The reaction SiH2Cl2(g) → SiH2Cl* + Cl* (dissociative adsorption; SiH2Cl goes to the In adatom and Cl to the In rest atom) at an adatom and the nearest rest atom (bare In and bare In) on clean InN(0001) with a 2×2 In-adatom reconstruction (1.30 nm² supercell) was studied in r2SCAN+rVV10 (remark: its electronic state is in doubt; the path was followed in a higher electronic state), where its Si-In distance in the product between the atoms that were meant to bond equals 3.19 Å and its new Cl-In bond length in the product equals 2.45 angstrom.